Relaxed structures from a DFT study of Mg on Hf's site next to Sc on Hf's site in HfO2 (Pca21)

They can include metastable forms and reference structures, such as a clean host or a free molecule. Learned potentials proposed many of the starting structures, and made any amorphous part.

A periodic cell (Hf46MgO96Sc, charge -1), relaxed in HSE06:
144
Lattice="-5.245 -10.0681 5.0615 -5.245 5.0341 -10.1229 5.245 -5.0341 -10.1229" pbc="T T T"
Hf -0.168 -1.158 -17.706
O -1.381 -4.812 -16.444
O -1.398 0.196 -16.428
O -0.697 -2.16 -15.877
Hf -2.424 -6.097 -15.152
Hf 0.202 -3.834 -15.176
Hf -2.446 -1.169 -15.168
Mg -5.076 -9.134 -14.987
O -3.852 -5.215 -13.915
O -1.219 -4.818 -13.919
O -3.832 -0.184 -13.909
O -1.199 0.194 -13.902
O -1.918 -7.195 -13.403
O -4.548 -2.859 -13.373
O 0.722 -2.846 -13.368
O -1.924 -2.161 -13.345
O -4.517 -7.919 -13.245
Hf -5.425 -6.25 -12.657
Hf -2.826 -8.883 -12.644
Hf -0.172 -6.199 -12.645
Hf 2.476 -3.856 -12.625
Hf -2.81 -3.843 -12.629
Hf -0.16 -1.162 -12.636
Hf -2.804 1.183 -12.637
O -1.404 -9.881 -11.38
O -4.032 -5.227 -11.381
O 1.189 -5.211 -11.383
O 3.784 -4.922 -11.426
O -1.416 -4.84 -11.39
O -4.043 -0.191 -11.379
O -1.432 0.189 -11.379
O -4.019 -10.27 -11.346
O -0.706 -7.197 -10.852
O -3.298 -7.912 -10.788
O -5.933 -7.198 -10.798
O -3.336 -2.863 -10.834
O 2.004 -2.865 -10.837
O -5.947 -2.179 -10.843
O -0.691 -2.162 -10.829
O -3.325 2.155 -10.814
Hf -2.432 -11.236 -10.101
Hf -5.051 -8.891 -10.097
Hf 0.172 -8.879 -10.142
Hf -2.451 -6.208 -10.106
Hf 2.8 -6.19 -10.115
Hf -5.085 -3.876 -10.121
Hf 0.2 -3.844 -10.119
Hf -2.46 -1.171 -10.118
Hf -5.082 1.17 -10.103
O -1.195 -9.863 -8.86
O -3.842 -5.223 -8.851
O 1.391 -5.23 -8.857
O -6.473 -4.854 -8.854
O -1.211 -4.841 -8.859
O -6.464 0.167 -8.852
O -1.24 0.187 -8.859
O -3.803 -10.262 -8.825
O 3.983 -4.889 -8.827
O -3.846 -0.207 -8.85
O -1.834 -12.252 -8.271
O -4.52 -7.906 -8.275
O 0.714 -7.891 -8.324
O -7.165 -7.203 -8.298
O -1.917 -7.214 -8.295
O 3.344 -7.222 -8.306
O -4.546 -2.872 -8.306
O 0.726 -2.852 -8.322
O -7.156 -2.194 -8.322
O -1.921 -2.182 -8.317
O -4.554 2.145 -8.279
Hf -0.068 -11.225 -7.666
Hf 2.459 -8.866 -7.585
Hf -5.415 -6.223 -7.586
Hf -0.173 -6.209 -7.592
Hf -8.069 -3.924 -7.646
Hf -2.799 -3.861 -7.584
Hf 2.484 -3.875 -7.613
Hf -5.43 -1.187 -7.589
Hf -0.181 -1.179 -7.599
Hf -2.8 1.174 -7.593
Hf -2.757 -8.936 -7.533
O -4.081 -10.204 -6.325
O 1.249 -10.192 -6.346
O -1.364 -10.089 -6.314
O -9.212 -5.234 -6.347
O -4.038 -5.227 -6.321
O 1.211 -5.228 -6.321
O -1.415 -4.858 -6.322
O -6.665 -4.797 -6.32
O -4.039 -0.2 -6.315
O -1.413 0.178 -6.337
O 0.228 -12.495 -5.906
O -8.82 -2.66 -5.899
O 1.92 -7.881 -5.766
O -0.727 -7.254 -5.806
O -5.954 -7.181 -5.784
O 1.926 -2.876 -5.777
O -3.365 -2.847 -5.789
O -6.067 -2.198 -5.791
O -0.717 -2.188 -5.797
O -3.304 2.166 -5.762
O -3.305 -7.917 -5.748
Hf -5.1 -8.878 -5.052
Hf 0.142 -8.922 -5.054
Hf -7.727 -6.183 -5.064
Hf -5.09 -3.86 -5.057
Hf 0.18 -3.852 -5.051
Hf -2.456 -6.21 -5.05
Hf -2.448 -1.174 -5.047
Sc -2.588 -11.197 -4.948
O -3.902 -10.23 -3.777
O -1.236 -9.86 -3.784
O -3.841 -5.206 -3.803
O -1.208 -4.852 -3.799
O -6.471 -4.844 -3.799
O -3.836 -0.187 -3.786
O -1.194 0.185 -3.814
O -9.072 -5.285 -3.743
O -4.537 -7.875 -3.257
O -7.157 -7.222 -3.251
O -4.549 -2.854 -3.254
O -1.912 -2.185 -3.266
O -1.892 -12.25 -3.242
O -1.918 -7.194 -3.248
O 0.702 -2.857 -3.24
Hf -2.786 -8.902 -2.547
Hf -5.429 -6.204 -2.532
Hf -0.172 -6.207 -2.525
Hf -2.791 -3.853 -2.526
Hf -0.166 -1.143 -2.485
O -4.027 -10.276 -1.278
O -1.413 -9.884 -1.255
O -4.035 -5.224 -1.27
O -1.417 -4.856 -1.262
O -3.317 -7.905 -0.764
O -5.949 -7.205 -0.728
O -3.329 -2.858 -0.732
O -0.698 -2.188 -0.706
Hf -2.448 -11.263 -0.013
Hf -5.072 -8.904 -0.035
Hf -2.451 -6.238 -0.003
O -3.842 -10.272 1.234
O -3.827 -5.212 1.252
O -4.467 -7.877 1.677

A periodic cell (Hf46MgO96Sc, charge -3), relaxed in HSE06:
144
Lattice="-5.245 -10.0681 5.0615 -5.245 5.0341 -10.1229 5.245 -5.0341 -10.1229" pbc="T T T"
Hf -0.182 -1.104 -17.768
O -1.369 0.197 -16.451
O -1.419 -4.86 -16.447
O -0.711 -2.174 -15.909
Hf -2.474 -6.237 -15.182
Hf 0.159 -3.847 -15.186
Hf -2.439 -1.149 -15.209
Mg -5.048 -8.822 -15.055
O -3.835 -5.22 -13.917
O -1.211 -4.834 -13.91
O -3.829 -0.191 -13.906
O -1.215 0.195 -13.916
O -1.908 -7.208 -13.374
O -4.545 -2.864 -13.358
O 0.687 -2.86 -13.386
O -1.929 -2.165 -13.37
O -4.51 -7.885 -13.237
Hf -2.817 -8.898 -12.655
Hf -2.795 -3.861 -12.651
Hf -0.174 -1.176 -12.651
Hf -5.429 -6.238 -12.641
Hf -0.177 -6.204 -12.647
Hf 2.452 -3.877 -12.649
Hf -2.806 1.185 -12.639
O 3.741 -4.952 -11.481
O -4.018 -10.27 -11.375
O -1.398 -9.877 -11.38
O -4.033 -5.224 -11.377
O 1.17 -5.204 -11.394
O -1.43 -4.855 -11.383
O -4.037 -0.194 -11.379
O -1.414 0.186 -11.392
O 1.894 -2.864 -10.861
O -3.303 -7.923 -10.78
O -5.934 -7.179 -10.787
O -0.704 -7.205 -10.828
O -3.333 -2.865 -10.833
O -5.945 -2.176 -10.834
O -0.72 -2.174 -10.85
O -3.307 2.14 -10.801
Hf -2.447 -11.238 -10.119
Hf -5.076 -8.901 -10.131
Hf 0.178 -8.899 -10.103
Hf -2.455 -6.217 -10.108
Hf 2.803 -6.16 -10.097
Hf -5.088 -3.874 -10.115
Hf 0.176 -3.859 -10.1
Hf -2.455 -1.174 -10.123
Hf -5.075 1.182 -10.103
O -3.839 -10.259 -8.856
O 1.353 -5.258 -8.871
O 4.025 -4.875 -8.908
O -1.238 -4.836 -8.851
O -6.449 0.176 -8.851
O -1.211 0.184 -8.871
O -1.213 -9.894 -8.841
O -3.842 -5.227 -8.848
O -6.457 -4.853 -8.844
O -3.833 -0.199 -8.849
O -1.93 -12.25 -8.324
O -4.549 -7.903 -8.289
O 0.693 -7.907 -8.286
O -7.174 -7.194 -8.278
O -1.915 -7.198 -8.289
O 3.333 -7.225 -8.306
O -4.539 -2.869 -8.305
O 0.7 -2.847 -8.34
O -7.155 -2.184 -8.308
O -1.926 -2.17 -8.315
O -4.545 2.171 -8.304
Hf -2.792 -8.899 -7.583
Hf 2.452 -8.89 -7.579
Hf -5.421 -6.211 -7.578
Hf -0.146 -6.184 -7.59
Hf -2.791 -3.861 -7.589
Sc 2.475 -3.864 -7.6
Hf -5.42 -1.183 -7.581
Hf -0.153 -1.187 -7.611
Hf -2.801 1.187 -7.592
Hf -0.192 -11.295 -7.524
Hf -8.086 -3.864 -7.537
O -9.214 -5.292 -6.353
O -4.043 -10.246 -6.335
O 1.202 -10.239 -6.324
O -1.418 -9.858 -6.31
O -4.017 -5.223 -6.321
O 1.223 -5.235 -6.308
O -6.624 -4.822 -6.315
O -1.398 -4.837 -6.326
O -4.035 -0.183 -6.327
O -1.407 0.19 -6.346
O -0.734 -12.24 -5.795
O -3.323 -7.886 -5.774
O 1.922 -7.893 -5.767
O -5.95 -7.197 -5.772
O -0.697 -7.194 -5.762
O -3.324 -2.86 -5.786
O -8.562 -2.831 -5.813
O -5.926 -2.161 -5.762
O -0.701 -2.172 -5.801
O -3.319 2.163 -5.77
O 1.918 -2.857 -5.713
Hf -5.071 -8.891 -5.064
Hf 0.167 -8.892 -5.056
Hf -7.734 -6.172 -5.064
Hf -2.436 -6.2 -5.055
Hf -5.069 -3.859 -5.053
Hf 0.204 -3.844 -5.057
Hf -2.438 -1.171 -5.064
Hf -2.405 -11.302 -5.035
O -3.839 -10.241 -3.808
O -1.209 -9.856 -3.788
O -9.054 -5.243 -3.761
O -3.824 -5.21 -3.79
O -1.201 -4.851 -3.793
O -6.451 -4.847 -3.796
O -3.836 -0.198 -3.799
O -1.209 0.192 -3.83
O -4.535 -7.888 -3.255
O -1.913 -2.19 -3.288
O -1.917 -12.201 -3.223
O -7.155 -7.21 -3.237
O -1.918 -7.202 -3.245
O -4.541 -2.862 -3.24
O 0.694 -2.868 -3.213
Hf -2.787 -8.906 -2.542
Hf -5.42 -6.206 -2.529
Hf -0.171 -6.206 -2.524
Hf -2.785 -3.84 -2.51
Hf -0.169 -1.137 -2.484
O -4.028 -10.258 -1.283
O -1.417 -9.866 -1.251
O -4.035 -5.227 -1.259
O -1.417 -4.862 -1.259
O -3.326 -7.893 -0.737
O -5.951 -7.208 -0.729
O -3.333 -2.859 -0.715
O -0.709 -2.205 -0.722
Hf -2.458 -11.247 0.013
Hf -5.071 -8.899 -0.015
Hf -2.457 -6.22 0.018
O -3.851 -10.245 1.244
O -3.815 -5.209 1.267
O -4.537 -7.883 1.771

A periodic cell (Hf46MgO96Sc, charge -1), relaxed in DD-r2SCAN (21.2% exact exchange):
144
Lattice="-5.2256 -10.0338 5.043 -5.2256 5.0169 -10.086 5.2256 -5.0169 -10.086" pbc="T T T"
Hf -0.165 -1.15 -17.645
O -1.367 -4.791 -16.386
O -1.383 0.202 -16.371
O -0.687 -2.145 -15.809
Hf -2.416 -6.075 -15.1
Hf 0.202 -3.822 -15.122
Hf -2.436 -1.163 -15.115
Mg -5.058 -9.105 -14.942
O -3.844 -5.203 -13.867
O -1.222 -4.795 -13.87
O -3.825 -0.189 -13.861
O -1.201 0.2 -13.854
O -1.916 -7.164 -13.346
O -4.536 -2.856 -13.314
O 0.714 -2.844 -13.308
O -1.921 -2.146 -13.286
O -4.508 -7.9 -13.186
Hf -2.813 -8.855 -12.601
Hf -5.401 -6.226 -12.611
Hf -0.169 -6.175 -12.6
Hf -2.797 -3.832 -12.585
Hf 2.47 -3.844 -12.581
Hf -0.157 -1.156 -12.591
Hf -2.791 1.177 -12.594
O 3.782 -4.897 -11.384
O -1.401 -4.817 -11.35
O -3.995 -10.24 -11.309
O -1.389 -9.841 -11.342
O -4.007 -5.214 -11.342
O 1.195 -5.199 -11.344
O -4.018 -0.196 -11.341
O -1.417 0.195 -11.34
O -0.696 -7.165 -10.802
O -3.316 -2.861 -10.784
O 2.002 -2.864 -10.788
O -5.917 -2.164 -10.792
O -0.682 -2.147 -10.779
O -3.305 2.141 -10.765
O -3.278 -7.892 -10.739
O -5.902 -7.164 -10.745
Hf -2.423 -11.195 -10.068
Hf -5.032 -8.862 -10.063
Hf 0.173 -8.85 -10.106
Hf -2.441 -6.184 -10.072
Hf 2.791 -6.165 -10.08
Hf -5.066 -3.864 -10.086
Hf 0.2 -3.833 -10.084
Hf -2.45 -1.164 -10.083
Hf -5.062 1.165 -10.068
O -3.796 -10.232 -8.797
O -1.197 -9.824 -8.829
O -3.834 -5.21 -8.821
O 1.38 -5.217 -8.827
O 3.965 -4.865 -8.799
O -6.456 -4.831 -8.824
O -1.213 -4.818 -8.829
O -3.838 -0.212 -8.82
O -6.446 0.174 -8.822
O -1.24 0.193 -8.829
O 0.706 -7.871 -8.283
O -7.144 -7.171 -8.257
O -1.915 -7.182 -8.254
O 3.327 -7.187 -8.264
O -4.535 -2.869 -8.266
O 0.718 -2.851 -8.281
O -7.138 -2.177 -8.279
O -1.919 -2.167 -8.277
O -1.833 -12.203 -8.233
O -4.508 -7.885 -8.235
O -4.542 2.133 -8.24
Hf -0.069 -11.186 -7.638
Hf 2.454 -8.838 -7.56
Hf -5.394 -6.199 -7.56
Hf -0.17 -6.185 -7.566
Hf -8.04 -3.909 -7.618
Hf 2.476 -3.863 -7.586
Hf -2.786 -3.85 -7.559
Hf -5.409 -1.18 -7.564
Hf -0.178 -1.173 -7.573
Hf -2.789 1.169 -7.567
Hf -2.746 -8.906 -7.509
O -4.056 -10.176 -6.303
O 1.254 -10.165 -6.326
O -1.349 -10.044 -6.293
O -9.173 -5.219 -6.326
O -4.015 -5.214 -6.301
O 1.216 -5.215 -6.301
O -6.634 -4.774 -6.299
O -1.401 -4.834 -6.301
O -4.016 -0.204 -6.294
O -1.399 0.183 -6.317
O 0.209 -12.441 -5.872
O -8.798 -2.66 -5.857
O -0.716 -7.219 -5.774
O -5.923 -7.149 -5.752
O -3.345 -2.843 -5.758
O -6.04 -2.186 -5.762
O -0.707 -2.173 -5.766
O -3.285 -7.897 -5.717
O 1.92 -7.863 -5.733
O 1.926 -2.873 -5.744
O -3.285 2.152 -5.731
Hf -5.079 -8.85 -5.036
Hf 0.143 -8.893 -5.038
Hf -7.698 -6.161 -5.047
Hf -2.445 -6.187 -5.033
Hf -5.07 -3.849 -5.04
Hf 0.18 -3.841 -5.035
Hf -2.438 -1.167 -5.031
Sc -2.572 -11.158 -4.934
O -3.892 -10.2 -3.766
O -1.235 -9.822 -3.774
O -3.832 -5.194 -3.791
O -6.452 -4.821 -3.788
O -1.21 -4.829 -3.787
O -3.828 -0.192 -3.775
O -1.197 0.192 -3.802
O -9.044 -5.27 -3.736
O -1.892 -12.199 -3.213
O -4.525 -7.856 -3.234
O -7.135 -7.19 -3.229
O -1.915 -7.162 -3.226
O -4.537 -2.851 -3.232
O 0.694 -2.854 -3.218
O -1.909 -2.169 -3.244
Hf -2.774 -8.873 -2.54
Hf -5.406 -6.181 -2.525
Hf -0.169 -6.184 -2.518
Hf -2.778 -3.841 -2.518
Hf -0.164 -1.137 -2.479
O -4.003 -10.246 -1.275
O -1.399 -9.844 -1.254
O -4.01 -5.211 -1.268
O -1.402 -4.833 -1.26
O -3.298 -7.885 -0.75
O -5.919 -7.172 -0.716
O -3.309 -2.854 -0.719
O -0.689 -2.173 -0.694
Hf -2.438 -11.221 -0.015
Hf -5.053 -8.875 -0.037
Hf -2.442 -6.212 -0.005
O -3.834 -10.241 1.228
O -3.818 -5.197 1.244
O -4.458 -7.856 1.681

A periodic cell (Hf46MgO96Sc, charge -3), relaxed in DD-r2SCAN (21.2% exact exchange):
144
Lattice="-5.2256 -10.0338 5.043 -5.2256 5.0169 -10.086 5.2256 -5.0169 -10.086" pbc="T T T"
Hf -0.181 -1.097 -17.705
O -1.406 -4.837 -16.389
O -1.357 0.202 -16.392
O -0.702 -2.159 -15.84
Hf -2.431 -1.142 -15.154
Hf -2.467 -6.215 -15.128
Hf 0.158 -3.835 -15.133
Mg -5.033 -8.795 -15.003
O -3.829 -5.208 -13.868
O -1.215 -4.813 -13.862
O -3.823 -0.195 -13.858
O -1.218 0.201 -13.868
O -1.908 -7.176 -13.313
O -4.534 -2.86 -13.299
O 0.679 -2.857 -13.326
O -1.927 -2.15 -13.31
O -4.503 -7.867 -13.178
Hf -2.807 -8.87 -12.612
Hf -5.408 -6.214 -12.597
Hf -0.175 -6.18 -12.603
Hf 2.445 -3.864 -12.604
Hf -2.784 -3.849 -12.606
Hf -0.172 -1.17 -12.606
Hf -2.794 1.179 -12.595
O 1.175 -5.192 -11.355
O 3.74 -4.923 -11.436
O -1.4 0.192 -11.353
O -3.996 -10.24 -11.337
O -1.385 -9.837 -11.342
O -4.01 -5.211 -11.338
O -1.415 -4.832 -11.344
O -4.014 -0.198 -11.34
O -0.695 -7.172 -10.778
O -3.315 -2.862 -10.783
O 1.893 -2.861 -10.811
O -5.917 -2.16 -10.784
O -0.711 -2.159 -10.799
O -3.288 2.125 -10.751
O -3.284 -7.903 -10.731
O -5.905 -7.145 -10.736
Hf -2.439 -11.198 -10.085
Hf -5.058 -8.871 -10.097
Hf 0.176 -8.869 -10.068
Hf -2.446 -6.193 -10.074
Hf 2.793 -6.135 -10.063
Hf -5.07 -3.862 -10.079
Hf 0.175 -3.848 -10.065
Hf -2.447 -1.167 -10.088
Hf -5.058 1.177 -10.069
O 4.003 -4.85 -8.875
O -3.833 -10.229 -8.827
O -1.216 -9.853 -8.812
O -3.836 -5.214 -8.818
O 1.341 -5.247 -8.843
O -6.443 -4.829 -8.813
O -1.242 -4.813 -8.821
O -3.828 -0.203 -8.819
O -6.433 0.183 -8.821
O -1.215 0.191 -8.841
O -1.929 -12.199 -8.284
O 3.315 -7.192 -8.266
O -4.529 -2.866 -8.264
O 0.69 -2.846 -8.298
O -7.135 -2.168 -8.267
O -1.926 -2.154 -8.273
O -4.534 2.158 -8.264
O -4.538 -7.883 -8.248
O 0.684 -7.887 -8.244
O -7.154 -7.161 -8.237
O -1.915 -7.166 -8.249
Hf -2.78 -8.87 -7.558
Hf 2.444 -8.86 -7.553
Hf -5.401 -6.186 -7.552
Hf -0.145 -6.161 -7.563
Sc 2.467 -3.852 -7.574
Hf -2.78 -3.849 -7.563
Hf -5.4 -1.176 -7.555
Hf -0.152 -1.18 -7.585
Hf -2.79 1.181 -7.567
Hf -0.188 -11.253 -7.5
Hf -8.055 -3.853 -7.511
O -4.018 -10.218 -6.313
O 1.207 -10.21 -6.301
O -1.404 -9.818 -6.291
O -9.172 -5.281 -6.333
O -3.995 -5.211 -6.3
O 1.226 -5.221 -6.289
O -6.592 -4.8 -6.295
O -1.386 -4.814 -6.304
O -4.012 -0.188 -6.306
O -1.394 0.195 -6.325
O -0.724 -12.191 -5.764
O -3.306 -2.857 -5.754
O -8.526 -2.833 -5.778
O -0.693 -2.156 -5.769
O -3.305 -7.866 -5.742
O 1.921 -7.872 -5.735
O -5.922 -7.164 -5.741
O -0.688 -7.161 -5.729
O 1.917 -2.855 -5.68
O -5.9 -2.146 -5.731
O -3.301 2.149 -5.739
Hf -2.398 -11.26 -5.019
Hf -5.053 -8.862 -5.048
Hf 0.166 -8.863 -5.04
Hf -7.706 -6.15 -5.047
Hf -2.429 -6.177 -5.038
Hf -5.051 -3.847 -5.036
Hf 0.202 -3.833 -5.04
Hf -2.43 -1.163 -5.048
O -3.833 -10.211 -3.796
O -1.212 -9.815 -3.778
O -9.029 -5.227 -3.754
O -3.817 -5.198 -3.778
O -6.434 -4.824 -3.785
O -1.205 -4.828 -3.781
O -3.829 -0.202 -3.788
O -1.213 0.199 -3.818
O -1.911 -2.174 -3.265
O -1.918 -12.148 -3.201
O -4.524 -7.868 -3.233
O -7.135 -7.177 -3.214
O -1.917 -7.169 -3.222
O -4.53 -2.859 -3.218
O 0.685 -2.865 -3.191
Hf -2.776 -8.877 -2.535
Hf -5.398 -6.181 -2.521
Hf -0.169 -6.182 -2.517
Hf -2.774 -3.828 -2.502
Hf -0.168 -1.13 -2.478
O -4.005 -10.228 -1.28
O -4.012 -5.214 -1.256
O -1.404 -4.839 -1.256
O -1.403 -9.826 -1.25
O -3.308 -7.873 -0.725
O -5.923 -7.175 -0.717
O -3.314 -2.855 -0.702
O -0.701 -2.189 -0.71
Hf -2.449 -11.205 0.011
Hf -5.053 -8.87 -0.017
Hf -2.449 -6.196 0.017
O -3.845 -10.216 1.238
O -3.811 -5.198 1.262
O -4.525 -7.863 1.773

A periodic cell (Hf46MgO96Sc, charge -1), relaxed in r2SCAN:
144
Lattice="-5.2462 -10.0603 5.0588 -5.2462 5.0301 -10.1176 5.2462 -5.0301 -10.1176" pbc="T T T"
Hf -0.166 -1.153 -17.701
O -1.375 -4.798 -16.437
O -1.393 0.205 -16.42
O -0.687 -2.15 -15.857
Hf 0.204 -3.831 -15.171
Hf -2.445 -1.166 -15.165
Hf -2.423 -6.087 -15.15
Mg -5.074 -9.129 -14.994
O -3.856 -5.219 -13.908
O -1.222 -4.806 -13.912
O -3.835 -0.192 -13.902
O -1.201 0.202 -13.895
O -1.925 -7.183 -13.387
O -4.556 -2.863 -13.355
O 0.716 -2.85 -13.349
O -1.93 -2.152 -13.327
O -4.527 -7.921 -13.222
Hf -5.423 -6.242 -12.652
Hf -2.824 -8.877 -12.642
Hf -0.171 -6.191 -12.643
Hf 2.481 -3.853 -12.622
Hf -2.809 -3.841 -12.627
Hf -0.158 -1.159 -12.633
Hf -2.803 1.18 -12.635
O -1.399 -9.865 -11.376
O -4.027 -5.23 -11.375
O 1.196 -5.215 -11.377
O 3.794 -4.909 -11.418
O -1.411 -4.828 -11.384
O -4.038 -0.198 -11.374
O -1.428 0.197 -11.373
O -4.014 -10.269 -11.342
O -3.288 -7.912 -10.771
O -5.924 -7.183 -10.777
O -0.697 -7.184 -10.836
O -3.327 -2.868 -10.817
O 2.013 -2.872 -10.82
O -5.939 -2.17 -10.825
O -0.682 -2.153 -10.812
O -3.316 2.147 -10.798
Hf -2.431 -11.224 -10.101
Hf -5.05 -8.886 -10.097
Hf 0.174 -8.874 -10.141
Hf -2.45 -6.2 -10.105
Hf 2.802 -6.182 -10.114
Hf -5.085 -3.875 -10.12
Hf 0.201 -3.843 -10.118
Hf -2.459 -1.167 -10.117
Hf -5.081 1.169 -10.102
O -1.197 -9.847 -8.856
O 1.389 -5.234 -8.853
O -1.213 -4.829 -8.855
O -1.24 0.194 -8.855
O -3.806 -10.26 -8.822
O -3.844 -5.225 -8.846
O 3.984 -4.875 -8.825
O -6.477 -4.842 -8.85
O -3.848 -0.214 -8.845
O -6.467 0.176 -8.849
O -1.842 -12.235 -8.259
O -4.527 -7.905 -8.261
O 0.707 -7.89 -8.309
O -7.174 -7.19 -8.283
O -1.924 -7.201 -8.279
O 3.338 -7.206 -8.289
O -4.555 -2.875 -8.291
O 0.72 -2.858 -8.307
O -7.168 -2.184 -8.304
O -1.928 -2.174 -8.302
O -4.562 2.139 -8.265
Hf -0.068 -11.215 -7.664
Hf 2.462 -8.861 -7.587
Hf -5.416 -6.217 -7.587
Hf -0.172 -6.202 -7.592
Hf -8.073 -3.922 -7.646
Hf -2.799 -3.86 -7.584
Hf 2.485 -3.875 -7.612
Hf -5.432 -1.183 -7.59
Hf -0.18 -1.177 -7.6
Hf -2.8 1.172 -7.593
Hf -2.756 -8.93 -7.534
O -4.077 -10.204 -6.323
O 1.257 -10.191 -6.345
O -1.357 -10.068 -6.312
O -9.213 -5.236 -6.346
O -4.036 -5.23 -6.318
O 1.216 -5.23 -6.318
O -6.666 -4.783 -6.316
O -1.412 -4.845 -6.319
O -4.037 -0.208 -6.311
O -1.41 0.185 -6.335
O 0.191 -12.465 -5.887
O -8.828 -2.669 -5.87
O 1.93 -7.882 -5.751
O -5.945 -7.168 -5.77
O -0.716 -7.239 -5.791
O -3.358 -2.851 -5.775
O 1.935 -2.881 -5.762
O -6.065 -2.192 -5.778
O -0.708 -2.179 -5.783
O -3.295 -7.918 -5.735
O -3.296 2.159 -5.749
Hf -5.099 -8.873 -5.055
Hf 0.144 -8.917 -5.057
Hf -7.727 -6.177 -5.066
Hf -2.455 -6.203 -5.051
Hf -5.09 -3.86 -5.058
Hf 0.181 -3.851 -5.053
Sc -2.579 -11.188 -4.951
Hf -2.448 -1.17 -5.048
O -3.903 -10.228 -3.777
O -1.236 -9.845 -3.784
O -3.843 -5.209 -3.801
O -6.473 -4.833 -3.798
O -1.21 -4.841 -3.797
O -3.838 -0.194 -3.784
O -1.196 0.193 -3.812
O -9.075 -5.284 -3.747
O -1.919 -2.177 -3.254
O -1.9 -12.232 -3.221
O -4.544 -7.876 -3.244
O -7.165 -7.21 -3.238
O -1.925 -7.181 -3.235
O -4.557 -2.858 -3.241
O 0.695 -2.862 -3.227
Hf -2.785 -8.897 -2.551
Hf -5.428 -6.198 -2.535
Hf -0.17 -6.2 -2.528
Hf -2.79 -3.851 -2.528
Hf -0.165 -1.14 -2.49
O -4.023 -10.276 -1.279
O -1.408 -9.868 -1.256
O -4.03 -5.228 -1.27
O -1.412 -4.844 -1.262
O -3.309 -7.906 -0.752
O -5.941 -7.192 -0.718
O -3.32 -2.862 -0.72
O -0.689 -2.179 -0.695
Hf -2.447 -11.252 -0.018
Hf -5.073 -8.899 -0.04
Hf -2.45 -6.23 -0.008
O -3.845 -10.272 1.231
O -3.828 -5.213 1.248
O -4.478 -7.88 1.688
